Calculated properties

protonolysis reaction SiH(CH₃)₃(g) + HCOOH(g) → SiH(CH₃)₂(OCHO)(g) + CH₄(g) by CCSD(T)//ωB97X-D3(BJ) (remark: the same calculation in ωB97M-V missed its lab check on activation energies) -> activation enthalpy at 298 K relative to the separated reactants on the singlet surface 165.9 kJ/mol
In-Ga-O in the amorphous phase (In:Ga at. ratio 1:1), O atom (neighbours In at 2.06 Å (which has 5 O), In at 2.08 Å (6 O), In at 2.14 Å (6 O)), no defects, quench #4, broadening = 1 eV, energy calibrated to expt. ZnO peak by r2SCAN with a full core hole (remark: not checked against measurements; a learned potential made the glass) -> O K-edge XANES peak height (absolute cross section, peak 1 of 4) 1.14 Mb, O K-edge absorption cross section at the 2nd of 4 peaks 0.81 Mb, oxygen K-edge X-ray absorption cross section at peak 3 of 4 0.78 Mb, maximum cross-section of the 4th of 4 peaks in the O K-edge absorption spectrum 0.42 Mb
slab model of the antipolar orthorhombic Pbca HfO₂ (201) surface (free-standing, 12 cation layers), indexed with a = 10.0 Å, b = 5.2 Å, c = 5.0 Å, no adsorbates by r2SCAN+rVV10 (remark: not checked against measurements) -> mean nearest-neighbor cation–anion distance in cation layer 1 from the surface (two-face average) 2.050 Å, mean nearest-neighbor cation–anion distance in cation layer 2 from the surface (two-face average) 2.134 Å, mean nearest-neighbor cation–anion distance in cation layer 3 from the surface (two-face average) 2.148 Å, mean nearest-neighbor cation–anion distance in cation layer 4 from the surface (two-face average) 2.133 Å, mean nearest-neighbor cation–anion distance in cation layer 5 from the surface (two-face average) 2.132 Å, mean nearest-neighbor cation–anion distance in cation layer 6 from the surface (two-face average) 2.133 Å
gas-phase dissociation AlCl2(OEt)⁺ → AlCl2⁺ + OEt by ωB97M-V//ωB97X-D3(BJ) (remark: not checked against measurements; a structure keeps a stray imaginary mode) -> E_diss at 0 K 2.57 eV
wurtzite AlN (space group P63mc), C on N's site next to a vacancy of N, charge +3, spin 1/2, about Cs symmetry, nucleus: Al with 4 N at 1.88 to 1.92 Å, 4.82 Å from the atom with the most spin, mean of 2 alike by DFT-HSE06 (remark: the isotropic part lacks core polarization) -> aluminum-27 A-tensor principal value closest to zero 3.32 MHz, intermediate-magnitude principal value of the ²⁷Al hyperfine tensor 3.34 MHz, largest-magnitude principal value of the ²⁷Al hyperfine tensor 8.15 MHz
antipolar orthorhombic (Pbca) Hf0.75Zr0.25O2 with uncompensated vacancies on 3.12% of the O sites, stress-free, one quasi-random Hf24Zr8O62 cell by r2SCAN+rVV10 -> mean qB(Hf) 2.70 e, mean qB(Zr) 2.46 e, mean qB(O) -1.36 e
H⁺ release from [Ni(H₂O)₆]³⁺ to form [Ni(OH)(H₂O)₅]²⁺ in aqueous solution by PBE0-D3(BJ)/SMD//B3LYP-D4 with no outer waters and a literature proton hydration energy (remark: the same calculation in ωB97M-V/SMD missed its lab check; the method's mean absolute error on like measurements is 4.1 log units; a ligand is largely a radical, so the oxidation state is only formal) -> pK_a at 25 °C -17.1
AlMe2(OiPr) adsorbed on bare NiSi(010), in the setting Pnma, whose b is the shortest axis, coverage 0.44 per nm², reacted: split into AlC4H10O (on Ni and Si) and CH3 (on Si), 1 Al-C bond opened by rev-vdW-DF2 (remark: not checked against measurements; the thin slab distorts; counts from the monomer, though the vapour can be largely dimers; the surface is metastable, as it has a lower form; other products may be lower) -> reaction energy for chemisorption from the gas, with reaction at the surface (negative = exothermic) -3.19 eV
a-In–Ga–Zn–O with cation ratio In:Ga:Zn = 5:1:3, O atom (bonded to 3 In; 3.26 Å from the defect) at an O vacancy holding one H (charge +1; as H on metal; the missing O was bonded to 2 In, 1 Ga and 1 Zn; nearest metals In at 2.0 Å, In at 2.2 Å, Zn at 2.5 Å, Ga at 2.8 Å and Zn at 3.6 Å) by DFT-r2SCAN (remark: not checked against measurements; a learned potential made the glass; the structure isn't a minimum in HSE06; without the cell's charged background, about 0.2 eV higher per unit of positive charge; with the core hole its sign may differ) -> initial-state O 1s core-level shift (CLS) from the mean O binding energy in the defect-free film -0.58 eV, O 1s binding energy shift in the initial-state approximation, relative to the same atom without the defect 0.03 eV
cyclo[CH(Si)CHCHCHCH] adsorbed on Sc/Si-terminated ScSi(010) (axes c < a < b) by optB88-vdW//rev-vdW-DF2 (remark: the same calculation in rev-vdW-DF2 missed its lab check; some starts fell apart, so it may be short-lived) -> reaction energy to form it from the gases SiH₄, CH₄ and H₂ 4.69 eV
reaction 21/10 [AlCl3]2(g) + TiI4(g) + 7/2 H2(g) → TiAl(s) + 14/5 AlCl2I(g) + 2/5 AlI3(g) + 7 HCl(g) by CCSD(T) with measured sublimation enthalpies and rev-vdW-DF2's formation energy of the solid -> ΔH_rxn(298 K) 9.52 eV
clean TiN (100) facet, reaction [C4H9O3P]H* + MoF6 → [C4H9O3P]MoF5* + HF at a full inhibitor layer of butylphosphonic acid (bound by BuPO3H2 → PC4H10O3* + ½ H2; 5.6 per nm²), A = 1.78 nm², P = 10 Pa by transition-state theory on r2SCAN+rVV10 (remark: not checked against measurements; from a constrained structure, not a true saddle; its electronic state is in doubt; with estimated vibrations) -> log10 of the reaction probability per surface collision at 400 °C -25.3